First-principles data

the gas-phase reaction [InMe2(OtBu)]2 → 2 InMe2(OtBu)
functional: a collision-limit estimate on r²SCAN-D4//PBE0-D3(BJ)
remark: not checked against measurements
upper limit of log10 k∞ (k∞ in s⁻¹) at 200 °C: -2.8
upper limit of log10 k∞ (k∞ in s⁻¹) at 300 °C: 1.3
upper limit of log10 k∞ (k∞ in s⁻¹) at 400 °C: 4.2

gas-phase reaction Fe(Me-amd)3 → Fe(Me-amd)2 + Me-amd, Me-amd: N,N'-dimethylacetamidinato
functional: a collision-limit estimate on ωB97M(2)//PBE0-D3(BJ)
remark: not checked against measurements; a ground state's spin is unsure
upper limit of log10 k∞ (k∞ in s⁻¹) at 200 °C: -0.5
upper limit of log10 k∞ (k∞ in s⁻¹) at 300 °C: 3.1
upper limit of log10 k∞ (k∞ in s⁻¹) at 400 °C: 5.6

gas-phase reaction CrCl4 → CrCl3 + Cl
functional: a collision-limit estimate on PBE0-D3(BJ)
remark: not checked against measurements
upper limit of log10 k∞ (k∞ in s⁻¹) at 200 °C: -8.5
upper limit of log10 k∞ (k∞ in s⁻¹) at 300 °C: -4.0
upper limit of log10 k∞ (k∞ in s⁻¹) at 400 °C: -0.9

gas-phase reaction PH2(OSiMe3) → PH2 + OSiMe3
functional: a collision-limit estimate on r²SCAN-D4//PBE0-D3(BJ)
remark: not checked against measurements
upper limit of log10 k∞ (k∞ in s⁻¹) at 200 °C: -20.8
upper limit of log10 k∞ (k∞ in s⁻¹) at 300 °C: -13.9
upper limit of log10 k∞ (k∞ in s⁻¹) at 400 °C: -9.1